Formula & Space group & System & Theory & Remark & Result & experimental value \\
\hline
Ba$_2$ZnGa$_4$Ge$_3$ & P$\bar{4}$m2, tetragonal & neutral Zn-on-Ga antisite (site 3 of 3), 30-atom cell, from the pure elements & HSE06 hybrid DFT & doubtful: it includes the strain energy of another functional's geometry & defect formation energy 0.14 eV & - \\
YScS$_3$ & Cmcm, orthorhombic & - & HSE06 hybrid DFT & - & calculated band gap 1.31 eV & - \\
TiNbCAs & P$\bar{3}$m1, trigonal & neutral C-on-Ti antisite, 32-atom cell, from the pure elements & rev-vdW-DF2 & doubtful: it includes the strain energy of another functional's geometry & defect formation energy 6.98 eV & - \\
Mg$_3$AuZn$_8$ & R3m, rhombohedral & Ga-for-Zn substitution (site 2 of 4), 12.5% Ga & HISS & - & density of states within about 0.4 eV of the Fermi level 0.193 states/eV per atom & - \\
Ba$_2$CuSi$_2$O$_7$ & P$\bar{4}$2$_1$m, tetragonal & Bi-for-Si substitution, 1 in 8 & r2SCAN meta-GGA & - & substitution energy 8.03 eV & - \\
TiCoNi2Al4 & P4/mmm & neutral Al vacancy, 32-atom cell & r2SCAN meta-GGA & - & mean outward shift of the defect site's first shell of neighbours -0.066 Å; largest shift of a host atom 0.439 Å & - \\
SnSi7Ge8 & P-42m & neutral Ge-on-Si antisite (site 4 of 4), 32-atom cell & DFT (PBEsol) & - & calculated widest gap near the Fermi level 0.399 eV; calculated gap between filled and empty levels 0.399 eV & - \\
BeZn$_4$S$_3$Te$_2$ & R3m, rhombohedral & Ag-for-Zn substitution (site 3 of 4), 25% Ag & HSE06 hybrid DFT & - & calculated gap between filled and empty levels 0.000 eV & - \\
V6FeIr & Pm-3 & Mn substituting for Fe, 1 in 4 & HSE06 hybrid DFT & doubtful: it includes the strain energy of another functional's geometry & substitution energy 0.62 eV & - \\
Li$_2$PbGeCl$_6$ & R3, rhombohedral & Ga-for-Ge substitution, 1 in 4 & HSE06 hybrid DFT & doubtful: it includes the strain energy of another functional's geometry & substitution energy 0.21 eV & - \\
hcp aluminium(10$\bar{1}$1) slab & - & 10.9 Å film & HSE06 hybrid DFT & - & calculated band gap 0.00 eV & bulk Al (phase not stated): band gap 0 eV (a metal, no gap) \\
dinickel orthosilicate (Ni$_2$SiO$_4$) & Fd$\bar{3}$m, cubic & Cd-for-Ni substitution, 1 in 8 & PBEsol+DMFT & - & largest lasting moment of a d shell in the paramagnet 1.886 μB; largest instantaneous moment of a d shell 1.916 μB & - \\